First-principles data

[transition-state theory on rev-vdW-DF2//r²SCAN+rVV10 (no better than guessing on published processes)] bare TiN(100) compared with a-Si3N4 terminated by 4.3 NH2 and 4.3 NH groups per nm², initial uptake of tricarbonyl(2,3-dimethylbutadiene)ruthenium after the inhibitor bis(dimethylamino)dimethylsilane (100 Pa; a layer with a one-molecule gap in each cell wherever it stays), partial pressure of the precursor: 10 Pa (remark: this method missed its lab check on sticking probabilities; first steps on ideal surfaces, not a film's selectivity; one patch of a glass that a learned potential made; the limits are for a further step that takes 1 s or no time; the slab has a lower form; this approach missed its lab check on selectivity; uptake on TiN(100) is rough): lower-bound log₁₀ uptake-rate ratio, TiN(100)/Si3N4, at 150 °C = 15.7, lower-bound log₁₀ uptake-rate ratio, TiN(100)/Si3N4, at 250 °C = 12.1, lower-bound log₁₀ uptake-rate ratio, TiN(100)/Si3N4, at 350 °C = 9.7, upper estimate of the log10 relative uptake rate, TiN (100) versus Si3N4, at 150 °C = 17.1, upper estimate of the log10 relative uptake rate, TiN (100) versus Si3N4, at 250 °C = 13.4, upper estimate of the log10 relative uptake rate, TiN (100) versus Si3N4, at 350 °C = 10.9